r²SCAN predicts that BBeCo2 [P-6m2] has a density of 6.57 g/cm³, an energy above competing phases of 231 meV/atom, a cohesive energy of 4.91 eV/atom and a states at Fermi level of 0.38 per eV per atom.

r²SCAN predicts that Ba2O5Ta [P1] has a density of 6.82 g/cm³, an energy above competing phases of 74 meV/atom and a cohesive energy of 6.27 eV/atom.

r²SCAN gives Al4Mn3Si4W [C2/m] a density of 6.22 g/cm³, an energy above competing phases of 57 meV/atom, a cohesive energy of 4.47 eV/atom and a states at Fermi level of 0.21 per eV per atom.

r²SCAN gives Mn3O5Y [P6_3/mmc] a density of 4.80 g/cm³, an energy above competing phases of 25 meV/atom and a cohesive energy of 5.62 eV/atom.

r2SCAN+rVV10 predicts that Ru2VO7 [P2/c] has a density of 5.87 g/cm³, an energy above competing phases of 13 meV/atom, a cohesive energy of 5.44 eV/atom and a states at Fermi level of 0.13 per eV per atom.

r2SCAN+U+rVV10 gives F8NbNi [P2_1] a density of 3.98 g/cm³ and an energy above competing phases of 18 meV/atom.

r2SCAN+rVV10 gives Au3P4Sc2 [P-1] a density of 7.67 g/cm³, an energy above competing phases of 122 meV/atom, a cohesive energy of 4.47 eV/atom and a states at Fermi level of 0.19 per eV per atom.

r2SCAN+rVV10 predicts that FI3N2O2Y2Zr2 [P-3m1] has a density of 5.79 g/cm³, an energy above competing phases of 47 meV/atom and a cohesive energy of 6.06 eV/atom.

r²SCAN predicts that NiPt2Zn [P4/mmm] has a density of 15.67 g/cm³, an energy above competing phases of 18 meV/atom, a cohesive energy of 4.74 eV/atom and a states at Fermi level of 0.54 per eV per atom.

r²SCAN predicts that Au7Fe2Nb [C2/m] has a density of 15.85 g/cm³, an energy above competing phases of 59 meV/atom, a cohesive energy of 3.96 eV/atom and a states at Fermi level of 0.40 per eV per atom.

r2SCANh gives CaLi8Mg7P8 [F-43m] a density of 1.92 g/cm³ and an energy above competing phases of 29 meV/atom.

r2SCAN+rVV10 gives MgO6SnZr2 [R3] a density of 5.50 g/cm³, an energy above competing phases of 199 meV/atom and a cohesive energy of 6.41 eV/atom.